[DFT-r2SCAN] Rh₈Cu in I4/mmm, (100) surface plane, 8.0 Å thick layer: DOS near EF (about ±0.2 eV) = 1.596 states/eV per atom
[DFT (LDA)] CuZn₃Ga in Cmcm, (100) surface plane, 6.4 Å thick layer: E_surf = 1.03 J m-2